First-principles data

In3NPAs(11-20) in P3m1 (7.9 Å thin film) was studied in LDA, where its calculated direct gap E_g,dir equals 0.627 eV.
Within PBEsol, Sr2TiRuO6 in P4/mmm is found to have a mean atomic volume of 11.8 A^3/atom.